Computed values

crystal  space group  case  method  energy of hydrolysis to NH3 [eV per H₂O]
rock-salt ScN  Fm-3m  anion: N  r2SCAN  -1.51
Ti5MoN6  C2/m  anion: N  r2SCAN  -0.99
MgGa2SiN4  Pmn21  anion: N  r2SCAN+rVV10  -1.51
Ba2Si5N8  Pmn21  anion: N  r2SCAN  -1.64
Hf3Zr2N4  C2/m  anion: N  r2SCAN  -2.82
ZnTi4N3  P63/mmc  anion: N  r2SCAN  -1.64
ScHf2N2  Immm  anion: N  r2SCAN  -3.10